First-principles data

[r²SCAN] defect chalcopyrite HgGa₂S₄ (I4̄, no. 82): field gradient Vzz (Hg) = 8.28 ×10²¹ V/m², field gradient's asymmetry (Hg) = 0.00, quadrupole coupling size (Hg) = 77.5 MHz, highest NQR line (Hg) = 38.7 MHz